Cu-Ni-Sn compound Cu5NiSn2 (No. 25), V_Cu[0] defect (site 2 of 3), 32-atom host supercell; r2SCAN+rVV10; N(E) within ~0.4 eV of EF: 0.375 states/eV per atom